r2SCAN meta-GGA run on CaMg5As4 [P-3m1], -3% biaxial strain in the (10-10) plane finished: lowest zone-center optical phonon frequency (negative if imaginary) = 68.93 cm-1
SevenNet-l3i5 (machine-learned potential) run on ZrPdGe2 [P4/nmm] finished: Voigt–Reuss–Hill shear modulus = 36.87 GPa, E_VRH = 100.8 GPa, single-crystal elastic constant C11 = 162.0 GPa, single-crystal elastic constant C12 = 117.2 GPa, single-crystal elastic constant C13 = 102.8 GPa, single-crystal elastic constant C33 = 167.4 GPa
DFT (PBEsol) run on LuCuOS [R-3m] finished: mean atomic volume = 14.4 Å³/atom
BEEF-vdW run on ZnIn3PSe4 [P1] finished: calculated band-gap energy = 0.91 eV
SevenNet-0+D3(BJ) (machine-learned potential) run on ThOHI [R-3m] (remark: without LO-TO splitting) finished: highest optical phonon frequency at Γ = 1176 cm-1
r2SCAN meta-GGA run on Sr2ZnGe3 [Cm] (remark: doubtful: it relaxed to a cell whose proportions differ from the given one's by over 8%) finished: mean atomic volume = 24.3 Å³/atom
HSE06 hybrid DFT run on Cs2KMoBrF5 [I4mm], under biaxial strain of -3% in the (001) plane finished: calculated band-gap energy = 3.70 eV
DFT (PBEsol) run on ZrNiCuIn [F-43m] finished: average DOS within approximately ±0.2 eV of the Fermi level = 0.434 states/eV per atom, mean Fermi velocity ⟨v_F⟩ = 3.924 10⁵ m/s, Voigt–Reuss–Hill shear modulus = 57.87 GPa, E_VRH = 153.3 GPa, single-crystal elastic constant C11 = 192.9 GPa, single-crystal elastic constant C12 = 122.3 GPa
DFT (PBEsol) run on SrTiSi2O7 [Cmcm], -0.75% [001] uniaxial strain finished: calculated smallest direct gap = 3.870 eV
TASK run on ScSbSe3 [P2_1/m], -1% [100] uniaxial strain finished: calculated band-gap energy = 1.17 eV
HSE06+D3(BJ) run on Te3SeO8 [Pm] (remark: doubtful: the cell and its end members may not have kept one structure) finished: mixing energy relative to SeO2 and TeO2 in the Pmc21 structure = 0.912 meV atom⁻¹
DFT (PBEsol) run on ScAuPb [F-43m] finished: lowest zone-center optical phonon frequency (negative if imaginary) = 129.3 cm-1